BaLaScHfO6 (R3, rhombohedral) by HSE06 hybrid DFT (remark: doubtful: it includes the strain energy of another functional's geometry) → energy of mixing from BaLa2HfO6 and BaSc2HfO6 in the R3 structure -13.49 meV/atom